Simulation summary

RbNi2S3 (#166)
functional: r2SCAN+SOC
valence-band spin splitting: 0.00 meV
valence-band spin-splitting coefficient α: 0.00 eV Å
conduction-band spin splitting: 0.00 meV
spin-splitting coefficient α for conduction electrons: 0.00 eV Å